Calculated properties

We ran transition-state theory on optB88-vdW//r2SCAN+rVV10 on methoxytrimethylsilane adsorbed on a-SiO₂ with a surface OH coverage of 4.1 per nm² (1.45 nm² supercell, gas pressure 10 Pa) (remark: not checked against measurements; one patch of a glass that a learned potential made; the slab has a lower form) and found that its log10 of the equilibrium fractional coverage by the intact molecule at 250 °C, ignoring reactions is -2.8.
When the gas-phase electron-impact dissociative ionization e + ZnF(NH₂) → ZnF⁺ + NH₂ + 2e is calculated with r2SCAN-D4//ωB97X-D3(BJ) (remark: not checked against measurements), the thermochemical threshold E_th(0 K) is 13.01 eV.
When a palladium atom occupying a hafnium lattice site in baddeleyite-type HfO₂ (total magnetic moment 2 μB for q = +2 and 1 μB for q = +1) is calculated with HSE06 hybrid DFT (remark: from an extrapolated curve; such values missed their lab check), the Franck–Condon relaxation energy in charge state +2 after a vertical transition from charge state +1 is 0.90 eV and the dimensionless Huang–Rhys coupling constant S for the defect relaxing in charge state +2 from its charge +1 geometry is 30.
When the gas-phase dissociative ionization e⁻ + HfF4(NMe3) → HfF3(NMe3) + F⁺ + 2 e⁻ is calculated with ωB97M-V//ωB97X-D3(BJ) (remark: not checked against measurements), the thermochemical threshold E_th(0 K) is 24.52 eV.
When Br* on O-precovered, Si-terminated tetragonal MoSi₂(112) (12.1 O/nm²) (simulation cell of 1.24 nm² in the surface plane) is calculated with rev-vdW-DF2 (remark: the surface itself rearranges; the layer has a lower arrangement that the search missed; may include a further rebuilding of the surface), the net adsorbate charge (Bader partitioning of the electron density) is -0.63 e, the change in work function due to adsorption is 0.18 eV and the upper end of the adsorbate's harmonic vibrational spectrum is 200 cm^-1.
When CH₃NH(a) → CH₃N(a) + H(a) on IrAl(110)-Al/Ir is calculated with harmonic transition-state theory on RPBE//rev-vdW-DF2, the decadic logarithm of the forward rate coefficient in s⁻¹ at 200 °C is 5.4, the decadic logarithm of the forward rate coefficient in s⁻¹ at 300 °C is 6.9, the decadic logarithm of the forward rate coefficient in s⁻¹ at 400 °C is 7.9 and the log10 of the reverse reaction rate per site in s⁻¹ at unit coverages and 300 °C is 3.7.
When the aqueous Sn(OH)₃-OSn(OH)₃ + OH⁻ reaction (Sn–O cleavage, SnO₂ cluster model) (2 additional explicit water molecules, 1 M etchant, hydrolysis) is calculated with ωB97M-V/SMD//B3LYP-D4 (remark: this method missed its lab check; the metal has fewer neighbors than in many solids, so may react far more easily than its film; the metal may hold too few waters; ωB97M-V's barriers on metals are below measured ones; forms with a further bridge, which can be much lower, were left out), the gas-phase electronic contribution to the activation free energy at 25 °C is 31.4 kJ/mol, the ΔΔG‡_solv (continuum model, 25 °C) is 10.8 kJ/mol, the ZPE part of the Gibbs barrier (25 °C) is 1.3 kJ/mol, the thermal enthalpy part of the Gibbs energy barrier at 25 °C is -4.0 kJ/mol and the activation entropy term −TΔS‡ at 25 °C is 8.6 kJ/mol.
When the perovskite polymorph of CaTiO₃ ((001) film at -3% biaxial strain, space group Pm, pseudocubic axes a ≤ b, single domain at 0 K and fixed strain) is calculated with r2SCAN+rVV10 with PBEsol's Born charges and ε∞ (remark: this method missed its lab check; the cell is polar, so this may be a frozen ferroelectric's response; r2SCAN+rVV10 overestimates undoped CaTiO3's permittivity), the effective dielectric constant perpendicular to the film plane over a ±1 MV/cm field range is 43.6, the polarisation response to a 1 MV/cm field normal to the film, in the less polarisable sense is 3.34 μC/cm2 and the capacitive energy density at 1 MV/cm (E ⊥ film plane, stiffer bias direction) is 1.61 J/cm³.
We ran PBE0-D3(BJ)/SMD//B3LYP-D4 with no outer waters and a literature proton hydration energy on the acid dissociation [La(OH)(H₂O)₇]²⁺ ⇌ [La(OH)₂(H₂O)₅]⁺ + H₂O + H⁺ in water (remark: the same calculation in ωB97M-V/SMD missed its lab check; the method's mean absolute error on like measurements is 4.1 log units) and found that its −log₁₀ K_a (T = 25 °C) is 13.9.
When the gas-phase dissociative electron attachment e⁻ + BMe2(NHMe) → BMe(NHMe) + CH3⁻ is calculated with B2GP-PLYP-D3(BJ)//ωB97X-D3(BJ) (remark: not checked against measurements), the thermochemical threshold E_th(0 K) is 4.33 eV.
We ran HSE06-D3(BJ)//r2SCAN+rVV10 on the reaction AsH3(g) → AsH2* + H* (dissociative adsorption) at the two atoms of one dimer (bare Si and bare Si) on clean (001)-oriented Si₀.₅Ge₀.₅ surface with a 2×1 surface unit cell (2.46 nm² slab cell) (remark: not checked against measurements; one random arrangement of the alloy) and found that its ΔE_ads before reaction (negative if bound) is -1.25 eV and its E_rxn (product vs. separated reactants) is -2.52 eV.
When the gas-phase reaction BaEt2 → BaHEt + C2H4 is calculated with transition-state theory on CCSD(T)//PBE0-D3(BJ) (remark: not checked against measurements; the saddle lies below the separated products), the base-10 logarithm of the high-pressure limiting rate constant (in s⁻¹) at 200 °C is 4.5, the base-10 logarithm of the high-pressure limiting rate constant (in s⁻¹) at 300 °C is 6.0 and the base-10 logarithm of the high-pressure limiting rate constant (in s⁻¹) at 400 °C is 7.2.